Calculated properties

crystal; space group; theory; resistivity–mean free path product along the worst axis [×10⁻¹⁶ Ω m²]
Y4Ni3Bi8; P-4m2; r²SCAN+rVV10; 89.6
Y2Ag2Ge3; Cmcm; DFT-r2SCAN; 75.1